DFT results

Q: What does RPBE ΔSCF on r2SCAN+rVV10 geometries give for a surface Mo atom (bonded to 10 Mo, and to O of the adsorbate; level with the adsorbate-free surface's top heavy atom; one of 2 alike) beside reacted N2O (split into N2 (on Mo) and O (on Mo)) on clean (110) surface of molybdenum (coverage = 0.89/nm2) (remark: other products may be lower)?
A: The Mo 3d5/2 core-electron binding energy (CEBE) from E_F on a scale anchored to one measured line is 227.81 eV and the Mo 3d5/2 chemical shift referenced to the substrate's own Mo 3d5/2 line is -0.08 eV.